Computed values

Task: estimate the AM05 result for a 2D sheet of NbSnS4.
Answer: mean density of states in a window of roughly ±0.2 eV centred on EF 0.456 states/eV per atom

Q: What does PET-OMat-S (machine-learned potential) give for Ba2ScNbO6 (space group P4/mmm)?
A: The shear modulus (VRH average) is 87.68 GPa, the E_VRH is 217.0 GPa, the C11 is 274.9 GPa, the C12 is 79.19 GPa, the C13 is 77.66 GPa and the C33 is 226.1 GPa.